DFT results

TeSe7O18 in R3
functional: HSE06+D3(BJ)
theoretical band gap: 3.0 eV

La2Fe2Al2C in C2/m, +0.8% biaxial strain in the (001) plane
functional: SevenNet-l3i5 (machine-learned potential)
volume: 19 Å³ per atom

Ca2ZnH3O3F3 in Cm
functional: WC
remark: doubtful: it includes the strain energy of another functional's geometry
energy of mixing from CaHOF and ZnHOF in the R3m structure: 4.332 meV/atom

Mg2Zr2Au2AgZn in P-4m2
functional: PET-MAD-S 1.6 (machine-learned potential)
elastic constant C44: 39.83 GPa
Poisson's ratio (Hill average): 0.371
longitudinal speed of sound in a polycrystal: 3.810 km/s
transverse speed of sound in a polycrystal: 1.727 km/s
elastic Debye temperature: 219.2 K

TiSi3C4 in R3m, no. 160, under 8 GPa
functional: r2SCAN meta-GGA
remark: without LO-TO splitting
highest zone-center phonon frequency: 911 cm⁻¹

D022 vanadium trialuminide, -1.6% uniaxial strain parallel to [100]
functional: r2SCAN meta-GGA
lowest optical phonon at the zone centre (negative if imaginary): 230.5 cm⁻¹

ordered PbSe0.5S0.5 in C2/m, no. 12
functional: HSE06 hybrid DFT
density: 7.804 g/cm³
mean distance to the nearest neighbour: 3.014 Å
lattice constant a: 14.24 Å
lattice constant b: 4.291 Å
lattice constant c: 7.432 Å
β of the conventional cell: 100.0 °

Rb2CaMgBi2 in P-4m2, no. 115
functional: AM05+SOC
theoretical smallest direct gap: 0.199 eV

Cs3Au3P2 in R-3m, no. 166
functional: GGA-PBEsol
hole mass (harmonic mean over directions): 0.704 m_e
shear modulus (Hill average): 6.89 GPa
Young's modulus (Hill average): 18.70 GPa
elastic constant C11: 29.48 GPa
elastic constant C12: 10.88 GPa

PdCu3 in P63/mmc, no. 194
functional: HSE06 hybrid DFT
formation energy: -0.2 eV per atom

TiNb5 in Cmmm, no. 65
functional: HSE06 hybrid DFT
formation energy: 0.0 eV per atom

GaAlPSb in Pmm2, no. 25
functional: HSE06 hybrid DFT
remark: doubtful: it includes the strain energy of another functional's geometry
formation energy: -0.4 eV per atom